Calculated properties

When the band of the umbrella of CH3 bonded to N (4 modes per cell) at the reacting site after the step O-Mo(NMe2)3* → O-MoH(NMe2)2* + MeN=CH2 (earlier: Mo(NMe2)4 binds at O-H and loses NMe2 as HNMe2) on SiO2(101) (α-cristobalite, 4.9 single silanols/nm²) (supercell cross-section 1.6 nm²) is calculated with r2SCAN+rVV10 (remark: not checked against measurements; the product may have lower forms), the infrared intensity per cell for polarization perpendicular to the surface is 2.3 km/mol.